DFT results

## vapor-phase conversion of MoO2F2 and TiCl4 into MoO2ClF and TiCl3F by exchange of ligands
ωB97X-D3(BJ) results
length of the first reactant's molybdenum–fluorine bond undergoing reaction: 1.84 Å
Mo-F Mayer BO (reacting bond, reactant 1): 0.82
Mo partial charge in the first reactant (Hirshfeld scheme): 1.10 e
R_Ti–Cl (reacting bond in reactant 2): 2.16 Å
second-reactant Mayer bond order for the Ti–Cl bond that undergoes reaction: 1.20
Hirshfeld charge of the titanium atom in the second reactant: 0.42 e